Computed values

a-In–Ga–Zn–O with cation ratio In:Ga:Zn = 5:1:3, O atom (neighbours Ga at 1.83 Å (which has 4 O), In at 2.03 Å (5 O), In at 2.15 Å (6 O)), defect-free, quenched sample 3 by r²SCAN ΔSCF (remark: not checked against measurements; a learned potential made the glass) → core-level O 1s binding-energy shift (relative to its element's mean in the defect-free film) -0.17 eV
F on O's site in amorphous In-Ga-Zn oxide (In:Ga:Zn = 2:1:2), at an O site originally bonded to Zn at 2.03 Å, Zn at 2.08 Å, In at 2.11 Å, In at 2.25 Å, Fermi level at the conduction band minimum, against ½F2 and ½O2 by HSE06 hybrid DFT (remark: a learned potential made the glass; not checked against measurements; one site in one model) → formation energy (charge -1) 0.14 eV
B-Ta2O5, Si substitutional on O, on the 4e site with 2 Ta neighbours at a mean 1.91 Å by HSE06 hybrid DFT (remark: a charge may not be stable; a further charge may be stable) → lowest stable charge -2 e
one Al atom on a freestanding ML h-BN membrane with a single B-site vacancy (V_B) by HSE06+rVV10 on r²SCAN+rVV10 geometries (remark: not checked against measurements; leaving the opening costs more) → barrier to pass through the sheet from where it lands 0.28 eV
amorphous InGaZnO4 (cooled at 270 K/ps), Zn atom (neighbours O at 1.94, 2.00, 2.06 and 2.20 Å; nearest metal Zn at 3.11 Å; 2.09 Å from the defect) at an O vacancy (charge +1; the missing O was bonded to 2 In and 2 Zn; nearest metals Zn at 1.8 Å, In at 2.0 Å, Zn at 2.1 Å, In at 2.4 Å and Ga at 3.4 Å) by r2SCAN meta-GGA (remark: not checked against measurements; a learned potential made the glass; it may ionize in a larger cell; the isotropic part lacks core polarization; this form is never the stable one in HSE06) → isotropic ⁶⁷Zn hyperfine coupling 62.6 MHz, principal ⁶⁷Zn hyperfine value (smallest in size) 59.7 MHz, principal ⁶⁷Zn hyperfine value (middle in size) 60.8 MHz, principal ⁶⁷Zn hyperfine value (largest in size) 67.3 MHz
gas-phase reaction CoCp(CO)(NMe3) → CoCp(NMe3) + CO by ωB97M(2)//PBE0-D3(BJ) (remark: this method missed its lab check; a ground state's spin is unsure) → bond dissociation enthalpy at 298 K 129.5 kJ/mol
free pair of neutral neon and sulfur atoms, lowest electronic state found, relative to the separate atoms by scalar-relativistic MP2 (remark: not checked against measurements) → interaction energy (0.35 Å apart) 1056.0 eV, interaction energy (0.4 Å apart) 768.2 eV, interaction energy (0.45 Å apart) 581.8 eV, interaction energy (0.5 Å apart) 454.0 eV, interaction energy (0.6 Å apart) 264.3 eV, interaction energy (0.7 Å apart) 150.0 eV
RuCpEt(CO)2 adsorbed on amorphous SiO2 with 4.1 Si-CH3 per nm², coverage 0.69 per nm², intact by r²SCAN+rVV10 (remark: one small patch, and a learned potential made the glass) → shortest nonbonded distance from adsorbate Ru to surface H 3.02 Å, largest change in Ru-C bond length on adsorption 0.037 Å
HF adsorbate on the Ti-terminated face of bare TiN(111), coverage 1.08 per nm², intact by vdW-DF2 (remark: at best metastable, as a reacted form is lower in r2SCAN+rVV10) → shortest bond from adsorbate F to surface Ti 2.27 Å
H-terminated Si0.5Ge0.5(100)-(2×1) (one H per dimer atom), band of the Ge-H stretch of GeH bonded to two Ge and Si (one mode per cell) at the reacting site before the step Si-H* + Hf(NMe2)4 → Si-Hf(NMe2)3* + HNMe2, 1.2 nm² cell by rev-vdW-DF2 (remark: not checked against measurements; one random arrangement of the alloy) → infrared intensity (per cell, field normal to the surface) 18 km/mol
ligand redistribution PtCl2(CO)2(g) + SiH2Cl2(g) → PtHCl(CO)2(g) + SiHCl3(g) by CCSD(T)//ωB97X-D3(BJ) (remark: not checked against measurements; its basis overbinds saddles with such heavy atoms, so the barrier is probably too low) → activation enthalpy at 298 K (from separated reactants, singlet path) 104.9 kJ/mol
Pt (111), bare, reaction MoCp2H2 → MoH(C5H5)2* + H* (MoCp2H2 = bis(cyclopentadienyl)dihydridomolybdenum), 1.07 nm² cell by optB88-vdW//r²SCAN+rVV10 (remark: r2SCAN+rVV10 missed its lab check on barriers; its electronic state is in doubt; the adsorbed molecule has a nearly broken bond) → activation barrier (from the adsorbed state) 0.82 eV